First-principles data

- Se₁₅Br₂Cl₂ [C2]: r²SCAN+rVV10 crystal density 4.24 g/cm^3, ΔE vs. competing phases 31 meV/atom, cohesive energy Ec 2.49 eV/atom
- Ba₂ZnAs₂ [Ibam]: DFT-PBE formation enthalpy -0.98 eV/atom
- Tl₂NiCoCl₆ [P2₁/c]: r²SCAN+U+rVV10 mean atomic volume 22.6 Å^3/atom
- RhPS [Pca2₁]: hybrid DFT (HSE06) computed band gap 2.23 eV
- CsCaRu₄As₄ [P4/mmm]: r²SCAN+rVV10 mean atomic volume 20.9 Å^3/atom
- SrNi₂AlO₆ [C2/m]: DFT (r2SCAN) formation enthalpy -2.06 eV/atom
- NiSiS [P2₁3]: DFT-PBE shear modulus G 84 GPa, elastic modulus 206 GPa
- Rb₃IO₅ [Cmcm]: DFT (r2SCAN) computed band gap 2.71 eV
- Y₂PtAs [Cmcm]: DFT (r2SCAN) net spin moment 0.00 μ_B/atom
- TlPbGaF₆ [P3]: DFT-PBE computed band gap 3.66 eV
- GdPd₂Hg [Fm-3m]: DFT-PBE formation enthalpy -0.66 eV/atom
- K₄CdAs₂ [R-3m]: DFT (r2SCAN) crystal density 2.58 g/cm^3, ΔE vs. competing phases -49 meV/atom, cohesive energy Ec 2.01 eV/atom